We ran RPBE on GaIn5Rh3Te [Fmm2] (remark: +2.03 eV and +1.82 eV on other faces) and found that its RPBE adsorption energy of O relative to that of CO is 2.10 eV.
When Pd16B3 [C2/c] is calculated with RPBE (remark: +1.74 eV and +2.09 eV on other faces), the RPBE adsorption energy of O relative to that of CO is 2.13 eV.